First-principles data

We ran r2SCAN meta-GGA on an O atom (bonded to 3 Ga at 1.86 to 1.96 Å) in amorphous In-Ga-Zn oxide (In:Ga:Zn = 1:4:1) (defect-free, quenched sample 3) (remark: such values missed their lab check; a learned potential made the glass) and found that its ¹⁷O quadrupole coupling constant (C_Q) is 4.48 MHz and its electric field gradient asymmetry parameter is 0.59.

When an O atom (bonded to 3 In; 2.93 Å from the defect) at interstitial H (charge -1; as a hydroxyl; nearest metals Zn at 2.1 Å, Zn at 2.4 Å, In at 2.7 Å, In at 2.8 Å and In at 2.9 Å) in amorphous In-Zn oxide (In:Zn = 2:1) is calculated with LAK on r2SCAN geometries (remark: such values missed their lab check; a learned potential made the glass; it may ionize in a larger cell; metals trap two of the electrons, and in HSE06 such forms are almost never as stable as charge +1), the ¹⁷O quadrupole coupling constant (C_Q) is -1.77 MHz.